a slab model of the tetragonal HfO₂ (101) surface (P42/nmc, free-standing, 6 cation layers) (indexed to 3.6 Å × 3.6 Å × 5.2 Å, 2 H₂O adsorbed on either face, 2 La for Hf with 1 O vacancy per 45 Å² of cell area, dopants mid-slab) was studied in r²SCAN+rVV10 (remark: not checked against measurements; the doped film is only metastable), where its solution energy (taking up hexagonal La2O3 and giving off monoclinic HfO2) equals -0.048 eV per La.